Computed values

crystal & space group & method & result \\
\hline
Ca$_{2}$GdBiO$_{6}$ (calcium gadolinium bismuth oxide) & R3, rhombohedral & r2SCAN & electrons per atom (filled shells, Bi 6p) 1.1; band centre from the valence band top (filled shells, Bi 6p) -3.51 eV; electrons per atom (filled shells, O 2p) 5.1; band centre from the valence band top (filled shells, O 2p) -1.40 eV \\
Ba3FeF9 & Pnma & r2SCAN+U & electrons per atom (filled shells, Ba 5p) 5.9; band centre from the valence band top (filled shells, Ba 5p) -8.78 eV; electrons per atom (filled shells, Fe 3d) 5.5; band centre from the valence band top (filled shells, Fe 3d) -4.95 eV; electrons per atom (filled shells, F 2p) 5.8; band centre from the valence band top (filled shells, F 2p) -1.62 eV \\
Ba2GaAlTe5 & Cmc21 & r2SCAN+rVV10 & electrons per atom (filled shells, Te 5s) 1.8; band centre from the valence band top (filled shells, Te 5s) -10.54 eV; electrons per atom (filled shells, Te 5p) 4.8; band centre from the valence band top (filled shells, Te 5p) -1.93 eV \\
Ba$_{2}$PuTiO$_{6}$ (barium plutonium titanium oxide) & Fm$\bar{3}$m, cubic & r2SCAN+U & electrons per atom (filled shells, Ba 5p) 5.9; band centre from the valence band top (filled shells, Ba 5p) -11.75 eV; electrons per atom (filled shells, Pu 6d) 1.6; band centre from the valence band top (filled shells, Pu 6d) -3.56 eV; electrons per atom (filled shells, Pu 5f) 4.8; band centre from the valence band top (filled shells, Pu 5f) -1.32 eV \\
Rb6ZnO4 & P63mc & r2SCAN & electrons per atom (filled shells, Rb 4p) 6.0; band centre from the valence band top (filled shells, Rb 4p) -11.02 eV; electrons per atom (filled shells, Zn 3d) 10; band centre from the valence band top (filled shells, Zn 3d) -4.40 eV; electrons per atom (filled shells, O 2p) 5.4; band centre from the valence band top (filled shells, O 2p) -0.65 eV \\
intermetallic LaCu$_{2}$Ga & R$\bar{3}$m, rhombohedral & r2SCAN & electrons per atom (filled shells, La 5d) 2.2; band centre from the Fermi level (filled shells, La 5d) -2.08 eV; electrons per atom (filled shells, La 4f) 0.2; band centre from the Fermi level (filled shells, La 4f) -1.88 eV; electrons per atom (filled shells, Cu 3d) 9.7; band centre from the Fermi level (filled shells, Cu 3d) -3.41 eV \\
intermetallic La$_{3}$Pd$_{8}$Zn & R3m, rhombohedral & r2SCAN & electrons per atom (filled shells, Zn 3d) 10; band centre from the Fermi level (filled shells, Zn 3d) -7.42 eV \\
intermetallic Mg$_{6}$RhPd$_{2}$ & P$\bar{3}$m1, trigonal & r2SCAN & electrons per atom (filled shells, Rh 4d) 9.0; band centre from the Fermi level (filled shells, Rh 4d) -2.05 eV; electrons per atom (filled shells, Pd 4d) 9.7; band centre from the Fermi level (filled shells, Pd 4d) -3.32 eV \\